DFT results

originally adsorbate-free Si(100) with buckled dimer rows in p(2×2) order, with 5.1 Cl nm⁻² added by adsorption, 1.18 nm² cell | r2SCAN+rVV10 | N_broken (back bonds, per cell) 0.0